DFT results

## La<sub>2</sub>Zn<sub>3</sub>Ga intermetallic [No. 69]
DFT (r2SCAN) results
V<sub>zz</sub>(Ga): 3.13 ×10²¹ V/m²
asymmetry parameter η of the Ga EFG tensor: 0.32
magnitude of C<sub>Q</sub>(Ga): 12.9 MHz
max. NQR freq. (Ga): 6.58 MHz